At the ωB97M-V//ωB97X-D3(BJ) level, the reaction H3PO4⁺(g) → PO(OH)2(g) + OH⁺(g) (parent molecule: phosphoric acid) (remark: not checked against measurements) shows a 0 K dissociation energy of 7.69 eV.

At the r2SCAN+rVV10 level, the etch step *TiCl3 + HCl(g) → *TiCl3-Cl + H (on 1 O) (HCl splitting its H-Cl bond; once the site has reacted with 3 HCl) on bare anatase TiO2(101) surface (simulation cell with a 1.16 nm² cross-section parallel to the surface) shows a zero-point correction to the adsorption energy before reaction of 0.04 eV.

According to a collision-limit estimate on ωB97M-V//PBE0-D3(BJ), the gas-phase reaction SbH2(OH) → SbH2 + OH (remark: not checked against measurements) has a log10 of an upper bound on the high-pressure rate constant in s⁻¹ at 200 °C of -17.4, a log10 of an upper bound on the high-pressure rate constant in s⁻¹ at 300 °C of -11.3 and a log10 of an upper bound on the high-pressure rate constant in s⁻¹ at 400 °C of -7.1.

At the r²SCAN level, a near-interface Si dangling bond with three C neighbours at nitrided SiO2 on the (0001) and (000-1) faces of 4H-SiC (0.7 Å into the 4H-SiC from interface 1, the Si face, (0001), of 4H-SiC against nitrided SiO2, total charge +1, reaction: Si-H + H in a bond of the channel → bare Si + H2) (remark: one path at one site in one model; the bonds that change differ from those named; only H's modes are counted; the same calculation in HSE06 missed its lab check) shows a zero-point vibrational energy (ZPVE) correction to the forward barrier height, with H of -0.099 eV, a zero-point energy of the transition state minus that of the reactant state, with deuterium of -0.070 eV, a zero-point correction to the reverse barrier with hydrogen of -0.002 eV, a zero-point vibrational energy correction to the reverse activation barrier, deuterium isotope of -0.002 eV, a zero-point energy of the products minus that of the reactants, with hydrogen of -0.097 eV and a ZPE correction to the reaction energy (D) of -0.068 eV.